With WC, we obtain for NaLiGa₂Te₄ (space group P4̄2₁m) (remark: doubtful: it includes the strain energy of another functional's geometry) an energy relative to the I-4 order of 106.1 meV/atom.

Calculations on Hf₃Se₄Te₂ (space group C2/m) (at 1.5 GPa) with PBE yield a volume of 27.2 Å³ per atom.

As measured, unstrained Fe (Im-3m) has a saturation moment per atom of 2.2 μB (bulk). Calculations on Fe (iron) (space group Im3̄m) (+1.6% biaxial strain in the (001) plane) with r2SCAN yield a net magnetic moment of 2.49 μB per atom.

With PBE, we obtain for WMoCo₆ (space group P6̄m2) (+2% uniaxial strain along [0001], other dimensions held) a density of states within about 0.2 eV of the Fermi level of 0.751 states/eV per atom, a spin polarisation near the Fermi level of -8.67 %, a largest spin moment on one atom of 0.409 μB, an energy relative to the unstrained cell of 6.841 meV/atom and a uniaxial stress, positive in tension of 9.468 GPa.